{"formula": "unsupported 6-cation-layer ZrO2 (100) slab cleaved from the monoclinic P21/c phase", "case": "with 1 × (O replaced by NH) on each face per 28 Å² cell", "xc": "one-shot HSE06 on r2SCAN+rVV10 orbitals and geometries", "remark": "not checked against measurements; sensitive to the arrangement of H; the k-mesh can miss a band edge", "EA (bulk band edge, mean of both faces) [eV]": 1.75}
{"formula": "free-standing (010) slab of polar orthorhombic (Pca21) Hf0.5Zr0.5O2 with 6 cation layers", "case": "polar axis c, Hf and Zr in alternate planes, with 1 × (O replaced by 2 F) on each face per 27 Å² cell", "xc": "r2SCAN+rVV10", "remark": "not checked against measurements; the k-mesh can miss a band edge", "EA (bulk band edge, mean of both faces) [eV]": 4.34}
{"formula": "a free-standing (101) film of 6 cation layers cut from polar orthorhombic (Pca21) HfO2", "case": "polar axis c, with 3 H2O taken up on each face and 1 × (H⁺ taken off on the positive face and H⁺ added on the negative face) per 36 Å² cell", "xc": "HSE06 on r2SCAN+rVV10 geometries", "remark": "not checked against measurements; sensitive to the arrangement of H; the k-mesh can miss a band edge", "electron affinity from the bulk CBM at the positive polar surface [eV]": 0.06, "electron affinity E_vac − EC (bulk EC, surface with negative bound polarization charge) [eV]": 0.19}
{"formula": "free-standing β-Ga2O3 (100) slab (C2/m phase) with 6 cation layers", "case": "indexed on a 12.2 × 3.0 × 5.8 Å cell, in-plane lattice relaxed, with areas as cut, bare", "xc": "r2SCAN+rVV10", "remark": "not checked against measurements; the k-mesh can miss a band edge", "EA (bulk band edge, mean of both faces) [eV]": 4.42}
{"formula": "a free-standing (001) film of 6 cation layers cut from anatase (I41/amd) TiO2", "case": "2×2 cell, with 2 × (O added as a peroxide) on each face per 57 Å² cell", "xc": "one-shot HSE06 on r2SCAN+rVV10 orbitals and geometries", "remark": "not checked against measurements; one-shot gaps come out too wide in this compound; the k-mesh can miss a band edge", "mean electron affinity of the two faces [eV]": 4.42, "theoretical band-gap energy (counting any surface states) [eV]": 3.19}